Computed values

RPBE predicts that Zn substituting for Cu at the Σ5 (310)[001] symmetric tilt grain boundary in θ-CuAl2 (solute coverage of 1.1 nm⁻²) (remark: not checked against measurements; may include another fault beside the boundary; the solute's site lies off the boundary plane) has a segregation energy at the most favorable site relative to the corresponding bulk CuAl2 site, negative if segregating of -0.01 eV.
ωB97X-D3(BJ) predicts that the transition state of the gas-phase protolysis Ti(CH3)2Cp2 + HCl → Ti(CH3)Cp2Cl + CH4 (singlet path) has an imaginary frequency ν‡ (absolute value) of 1039 cm^-1 and a sum of Hirshfeld charges on the atoms of the first reactant of 0.26 e.
ωB97M-V//r²SCAN+rVV10 predicts that the etch step *TiF + HCl(g) → *TiF-Cl + H (on 1 O) (HCl splitting its H-Cl bond) on fluorinated TiO2 anatase (001) with on-top F at 4.7 per nm² (1.28 nm^2 surface supercell) (remark: not checked against measurements; a higher saddle may lie on the way; the saddle covers only a later part of the step) has an Ea from the adsorbed state of 0.42 eV, an ETS relative to the separated reactants of 0.06 eV and an effective barrier, defined as the largest rise from any state to a later state of 0.42 eV.
transition-state theory on r²SCAN+rVV10 with PBEsol's prefactor gives a lone Ti adatom on stepped Rh(111) at the B step (triangular microfacet) (remark: this method missed its lab check on barriers; the slab's magnetism may be an artefact) a per-path rate constant for hopping along the foot of the step at 25 °C of 3.4e+09 s⁻¹, a per-path rate constant for hopping along the foot of the step at 100 °C of 1.1e+10 s⁻¹ and a per-path rate constant for hopping along the foot of the step at 250 °C of 4.5e+10 s⁻¹.
r²SCAN+rVV10 gives one HF molecule in Si40O70 model of amorphous SiOₓ with x = 1.75 (transition state with closest guest–host pair H···O at 2.05 Å, in one cell's bottleneck centred 2.72 Å from the nearest atom of the glass without the guest) (remark: the glass is a bond-switching model) a net Bader charge on the molecule of -0.02 e, a molecular bond distance d_mol of 0.935 Å, a Δr_max of the host atoms of 0.10 Å and a glass-network distortion energy ΔE_dist of 0.04 eV.
r²SCAN on HSE06 geometries predicts that the v_O–Sc_Zr pair in monoclinic zirconium oxide in P2_1/c (charge 0, spin 1/2, on the O site with 3 Zr at a mean 2.09 Å, about C1 symmetry, nucleus: Zr with 7 O at 2.06 to 2.27 Å, 3.4 Å from the atom with the most spin) (remark: hardly checked against measurements for such a metal; the orbital term is left out, and may be large; the isotropic part lacks core polarization; in a test radical the isotropic part was over 25% off the all-electron value) has a Zr-91 spin-dipolar hyperfine constant A_dip (A∥ = A_iso + 2A_dip) of -0.40 MHz.
rev-vdW-DF2 gives the transfer of one hydrogen atom from SiH2Cl2* to the surface, leaving SiHCl2*, on NiSi(111) (Ni/Si-terminated, 8.6 preadsorbed CO/nm²) (cell cross-section 1.16 nm^2) (remark: this method missed its lab check on clean surfaces' barriers; the barrier may be too high, as the path starts above the reactants' lowest state) a transition-state energy relative to the gas-phase reactant of 1.01 eV and a TS energy shift, covered minus clean surface, gas-referenced of 1.22 eV.
rev-vdW-DF2 gives the band of the Mo-O stretch of O bonded to Mo (one mode per cell) at the reacting site before the step MoO2Cl* → MoO2* + Cl* (earlier: MoO2Cl2 dissociates at its bond to Cl) on bare Ge(100), with buckled dimers (p(2×2)) (1.3 nm² cell) a vibrational frequency in the harmonic approximation of 939 cm^-1.
r²SCAN on r²SCAN+rVV10 geometries gives an F atom (bonded to Pt of the surface; one of 2 alike) of reacted NF3 (split into FN (on Pt) and 2 × F (on Pt)) on bare Pt(111) surface (surface coverage 0.94 nm⁻²) (remark: other products may be lower) a ground-state q_Bader(F) of -0.55 e, a q_Bader(F) with the core hole (hole charge included) of 0.01 e and a Bader electron gain ΔN of the adsorbate in response to core ionization (overestimates the transferred charge) of 0.54.
r²SCAN predicts that interstitial C near the a-Al2O3/a-InGa3Zn2O8 interface (0.8 Å into the amorphous InGa3Zn2O8 from interface 2, bonded to 1 Ga + 2 O at charge +2, bonded to 1 Ga + 1 In + 1 O at charge 0) (remark: one site in one model; one charge is only metastable; the glass itself may hold the carrier; includes a wider rearrangement of the stack; the same calculation in HSE06 missed its lab check) has an Et − Ev (+2/0), a-InGa3Zn2O8 of 2.56 eV.
RPBE on rescaled r²SCAN geometries gives the V_Ir–Cl complex in tetragonal IrO2 (iridium dioxide) in P4_2/mnm (Cl neighboring 4 O, incl. Ir vacancy formation, μ_Cl from Cl2(g), μ_Ir from pure Ir) (remark: not checked against measurements) a solution energy E_sol excluding zero-point energy of 5.20 eV and an energy of dissolution (r2SCAN ZPVE included) of 5.23 eV.
r²SCAN+rVV10 predicts that Cd-doped zinc-blende ZnS (25% of cations replaced) (no applied stress, one SQS realization with cell contents Zn36Cd12S48) has an average AIM (Bader) charge of Zn of 0.97 e, an average AIM (Bader) charge of Cd of 0.92 e and an average AIM (Bader) charge of S of -0.96 e.
ωB97M-V/SMD//B3LYP-D4 predicts that INT2 of the aqueous acid hydrolysis of the Si–N bond in the Si(NH2)2(OH)–NHSiH3 silicon nitride model cluster with H3O⁺ (6 further explicit waters, etchant at 1 mol/L, associative path; at this point: adduct) has a Si-N WBO (bond to leaving group) of 0.76, an intrinsic atomic orbital partial charge on the central silicon atom of 1.77 e and an intrinsic atomic orbital (IAO) charge of the departing nitrogen of -1.18 e.
rev-vdW-DF2 predicts that NO adsorbed on CH2CHCH2-precovered Ir(111) with 2.9 CH2CHCH2 per nm² (cell cross-section 1.03 nm^2) has a shortest N–Ir bond length between adsorbate and surface of 2.05 Å and a nitrogen–oxygen bond length in the adsorbate of 1.24 Å.
r²SCAN+rVV10 gives Ru-for-Co substitution at the Si-terminated CoSi2(111) ∥ 2L graphene CSL interface (energetically preferred site, 1.10 nm² of interface per solute atom, supercell of 3:7 surface unit cells, rotated 10.9°, graphene strain 0.1% and 0.1%) (remark: an idealized interface, with no sites tried inside the graphene) a shortest Ru-Si distance from the solute of 2.36 Å, a net atomic charge of the Ru solute (Bader) of -1.34 e and a Ru solute Voronoi volume of 15.0 Å^3.
DD-PBE0 on HSE06 geometries gives the Zn_Y defect in cubic yttrium(III) oxide in Ia-3 (charge +1, spin 1, on the Y site with 6 O at a mean 2.28 Å, about C2 symmetry, nucleus: Y with 6 O at 2.24 to 2.33 Å, 2.26 Å from the atom with the most spin, mean of 2 alike) (remark: a lower, rearranged state exists) an atomic spin population (Voronoi partitioning) of -0.012 electrons.
r²SCAN+rVV10 gives AlMe2(OiPr) adsorbed on bare Al(111) (coverage 0.91 per nm², intact) a distortion energy of the surface on adsorption of 0.15 eV, an adsorbate deformation energy of 0.95 eV, an adsorbate-surface interaction energy E_int at the adsorbed geometry of -2.69 eV and a nonlocal dispersion contribution to the adsorption energy of -0.47 eV.
RPBE//rev-vdW-DF2 predicts that the reaction Zr(CH3O)(MeCp)(CH3)* → Zr(CH3O)(CH3)* + (MeCp)* on Al-terminated D023-ZrAl3(110) (remark: the barrier may be too low, as DFT didn't follow the whole path; a much lower path may exist) has a barrier height from the adsorbed reactant to the transition state of 1.36 eV.
rev-vdW-DF2//r²SCAN+rVV10 predicts that the reaction Zr* + 4 F* + pyridine(g) → Zr vacancy + ZrF4(py)(g) (py = pyridine) at a top Zr atom (originally bonded to 6 F; already out on the surface, 6.4 Å from its lattice site) on surface-fluorinated monoclinic ZrO2(-111) (F coverage: 18.0 atoms/nm²) (rebuilt surface geometry, in-plane cell area 1.33 nm²) (remark: not checked against measurements; the surface has many rebuilt forms, and lower ones may exist; the surface is metastable, as it has a lower form) has a ΔE_rxn per atom removed (overall reaction) of 1.01 eV.
rev-vdW-DF2 on r²SCAN+rVV10 geometries gives one CH4 molecule in vitreous GeSe2 (at one supercell's bottleneck, with a closest H–Se contact of 2.56 Å and its centre 2.13 Å from the nearest atom of the empty host) (remark: not checked against measurements; a learned potential made the glass) a permeation energy barrier ΔE_perm (top of the easiest pathway through the glass, with the free gas as zero) of 0.87 eV and an ETS − E_min for diffusion (TS: highest point of the easiest path through the glass, min: lowest-energy site) of 1.08 eV.
r²SCAN with semicore states predicts that a Zn atom (bonded to 4 O at 1.91 to 2.02 Å) (the 2nd highest in coupling of 3 such) in amorphous phase of In-Ga-Zn-O with 2:1:2 cation stoichiometry (quenched sample no. 6, free of defects) (remark: such values missed their lab check; a learned potential made the glass) has a nuclear quadrupole coupling constant C_Q of ⁶⁷Zn of 16.8 MHz.
HSE06 (relaxed in HSE06) gives single hydrogen atom at an oxygen vacancy site in amorphous In-Ga-Sn oxide, cation ratio In:Ga:Sn = 1:1:1 (site mean, EF set to the CBM, μ values = ½E(O2) and ½E(H2)) (remark: a learned potential made the glass; not checked against measurements; some of its traps are shallow in r2SCAN, and may ionise in a larger cell; at some sites another trap is over 1 eV lower) a formation energy at charge -1 of 4.70 eV.
LAK with a full core hole on r²SCAN geometries predicts that an O atom (neighbours Ga at 1.82 Å (which has 4 O), Zn at 1.99 Å (5 O), In at 2.05 Å (6 O)) in a-InGaZnO4 at a low density of 5.24 g/cm³ (pristine structure from quench run 5, 1 eV line broadening, absolute energy scale set by the measured peak of ZnO) (remark: such values missed their lab check; a learned potential made the glass) has an O K-edge NEXAFS peak position (5th of 5) of 545.4 eV.
LAK on r²SCAN geometries gives an O atom (bonded to 1 In and 2 Ga; 2.54 Å from the defect) at an O vacancy holding one H (charge -1; as H on metal; the missing O was bonded to 1 In and 3 Ga; nearest metals Ga at 1.8 Å, Ga at 2.0 Å, In at 2.5 Å, Ga at 2.5 Å and Ga at 3.1 Å) in amorphous phase of In-Ga-Zn-O with 1:4:1 cation stoichiometry (remark: such values missed their lab check; a learned potential made the glass; metals trap two of the electrons, and in HSE06 such forms are almost never as stable as charge +1) an oxygen-17 quadrupolar coupling C_Q of 5.49 MHz.
HSE06 predicts that O_i near the interfaces of the HfO2/SiO2/Si(001) stack (interface 1 (upper (001) face of Si, against SiO2), 0.6 Å deep in Si, 2 bonded Si neighbours when charged 0, 2 when charged -2) (remark: one site in one model; one charge is only metastable; its rebonding leaves an atom further out short of a bond; not converged with the cell's size; its depth differs with its charge; this method missed its lab check) has a thermodynamic transition level ε(-1/-2) relative to the Si valence band maximum of 1.25 eV, a depth of the (-1/-2) transition level below the Si conduction band edge of -0.12 eV, an Et − Ev (-1/-2), a-SiO2 of 5.11 eV, an Ec − E(-1/-2), amorphous SiO2 of 2.37 eV, an Et − Ev (-1/-2), a-HfO2 of 4.45 eV and an Ec − E(-1/-2), amorphous HfO2 of 1.11 eV.
r²SCAN+rVV10 predicts that the band of the Hf-Cl stretch of Cl bonded to Hf and La (one mode per cell) at the reacting site after the step HfCl4 → HfCl3* + Cl* on bare La2O3(0001) in its hexagonal phase (supercell cross-section 1.2 nm²) (remark: such values missed their lab check in r2SCAN+rVV10; other bonds also changed, which the equation doesn't show; the product may have lower forms) has a vibrational frequency in the harmonic approximation of 311 cm^-1.
B3LYP-D4/C-PCM gives the second intermediate in the aqueous cleavage of the Si-N bond of Si(NH2)3-NHSiF3 (a cluster model of silicon nitride) by HF with H3O⁺ (3 further explicit waters, etchant at 1 mol/L, its parts already together, associative path; at this point: adduct) a Si–F bond distance (new bond) of 1.709 Å and a ∠(new ligand–central atom–leaving group) of 89 degrees.
r²SCAN+rVV10 on rev-vdW-DF2 geometries gives an ordered monolayer of the carboxylic acid C12H25NO2 (R-COOH → RCOO* + H*, R = 11-aminoundecyl, H* on a surface anion) on pristine (001) facet of monoclinic-phase HfO2 (molecular coverage 3.79 nm⁻², 1 per periodic cell) (remark: this kind of calculation missed its lab check; such changes were mostly too negative; the surface may rebuild to a lower form; includes a rearrangement of the surface) a ΔΦ (vacuum level shift, no band bending) of -2.83 eV.
PBEsol ΔSCF on r²SCAN+rVV10 geometries gives an N atom (in C12H29N3Ta; bonded to 2 C and Ta) of the adsorbed product of the step Ta(NtBu)(NEt2)3 → Ta(NtBu)(NEt2)2* + NEt2* on bare (100) face of TiN (surface coverage 0.86 nm⁻²) (remark: not checked against measurements; the product may have lower forms; the hole is probably overscreened in this small cell) a core-level N 1s binding-energy shift (relative to N bonded to 2 C and Ta in gaseous Ta(NtBu)(NEt2)3, after adding the adsorbate-free surface's work function) of -0.86 eV.
r²SCAN+rVV10 gives strontium-doped Hf0.75Zr0.25O2, antipolar orthorhombic phase (Pbca), 6.25% of cation sites doped, 3.12% of oxygen sites vacant as compensation (no applied stress, one SQS realization with cell contents Hf23Zr7Sr2O62) a volume per cation site of 33.57 Å^3.
r²SCAN gives the Si_Ga–Fe_Ga pair in wurtzite gallium(III) nitride in P6_3mc (charge 0, C1 symmetry, local vibrational mode: the 7th highest of 8, in a phonon gap) (remark: its lab check passed, but had no case like this) a vibrational frequency in the harmonic approximation of 396 cm^-1 and an ω_harm (defect ²⁸Si → ³⁰Si) of 391 cm^-1.
HSE06 predicts that S on Sb's site in zinc-blende GaSb in F-43m (in its lowest form at each charge) (remark: not checked against measurements) has a one third of the trace of the isotropic elastic dipole tensor, Tr(P)/3, in the +1 charge state with the Fermi energy at the valence-band edge (positive if the defect expands the lattice) of -4.1 eV.